First-principles data

r2SCAN+rVV10 run on TiHf2N3 (I4/mmm) finished: work of adhesion to Mg(0001) by r2SCAN+rVV10 = 1.17 J/m², energy of the interface with Mg(0001) by r2SCAN+rVV10 = 1.13 J/m², wetting ratio with Mg(0001) by r2SCAN+rVV10 = 0.826
r2SCAN+rVV10 with HSE06 band edges run on Fm-3m Ag(111) on I4/mcm CsN3(100) (remark: this method failed a lab check: a barrier's change between two metals on one substrate) finished: electron barrier = 2.51 eV, hole barrier = 2.89 eV
r2SCAN+rVV10 run on I4/mmm SrO2(001) on R-3c TeO3(01-12) finished: work of separation = 0.777 J/m², shortest distance across = 2.41 Å, interface dipole = -3.06 eV
a dielectric-dependent hybrid + spin-orbit coupling run on β-Ga2O3/β-Al0.25Ga1.75O3, strained to β-AlIn0.25Ga0.75O3 (001) finished: electron barrier from the first layer into the second = 0.181 eV, calculated first layer's gap = 5.10 eV, calculated second layer's gap = 5.30 eV
r2SCAN+rVV10 run on TiN (100)/TiSi2 (021) [Cmcm] finished: work of separation = 1.50 J/m², shortest distance across = 1.87 Å, contact potential = -2.01 eV
r2SCAN+rVV10 run on P-3m1 CaCd2Sb2(0001) on P3221 SiO2(10-10) finished: shortest distance across = 2.09 Å
G₀W₀@r2SCAN (with r2SCAN's spin-orbit coupling added) run on Zn3SeS2 (Cc) finished: calculated least direct gap by G0W0 with spin-orbit coupling = 3.26 eV, calculated excess of the least direct gap over the band gap by G0W0 with spin-orbit coupling = 0.00 eV
r2SCAN+rVV10 run on Pnnm RuSb2(010) on Fm-3m CaF2(111) finished: work of separation = 0.269 J/m², shortest distance across = 3.25 Å, interface dipole = 0.0446 eV
r2SCAN+rVV10 with HSE06 band edges run on BeO (11-20) covered by Nb2O5 (001) finished: valence offset (film less substrate) = 0.228 eV, conduction offset (film less substrate) = -5.26 eV
r2SCAN+rVV10 run on Cr(110) on TiC(001) (rock salt structure) finished: work of separation = 3.47 J/m², work of adhesion (at most twice the metal's surface energy) = 3.47 J/m², contact angle = 83.8 degrees, spacing = 1.61 Å
r2SCAN+rVV10 run on BaMoO3 (111)/CaCd2P2 (0001) (remark: this method failed a lab check: work of separation) finished: work of separation = 1.48 J/m²
r2SCAN+rVV10 run on SiSe2 (010)/ZnSe2 (110) finished: work of separation = 0.237 J/m², shortest distance across = 3.08 Å, interface dipole = -0.319 eV